| Compound | Symmetry | Case | Functional | DOS near E$_{F}$ (about ±0.2 eV) [states/eV per atom] |
|---|---|---|---|---|
| orthorhombic platinum silicide | Pnma | (010) face, d$_{slab}$ = 3.6 Å | PW91 | 0.605 |